{"formula": "HfCl3/HfN(100) with mixed Hf/N termination", "xc": "rev-vdW-DF2", "d_min(Hf–N), adsorbate Hf to surface N [Å]": 2.10, "nearest-neighbor distance from adsorbate Hf to surface Hf [Å]": 3.13, "d_min(Cl–Hf), adsorbate Cl to surface Hf [Å]": 2.61, "maximum Hf-Cl bond length within the adsorbate [Å]": 2.55}